DFT results

When GdNi3AlB (space group P6/mmm) is calculated with r²SCAN, the bulk modulus K is 152 GPa.
When PtC8S4F12 (space group P21/c) is calculated with DD-r2SCANH with spin-orbit coupling, the smallest vertical gap relative to the band gap Eg, both from DD-r2SCANH is 0.00 eV.
When SnTe (space group R3m) is calculated with r²SCAN, the magnetization M is 0.00 μB per atom.
When the neutral Fe vacancy in Fe6Ga2Al (space group C2/m) is calculated with r²SCAN, the net magnetic moment of the vacancy supercell relative to the pristine supercell is -2.95 Bohr magnetons.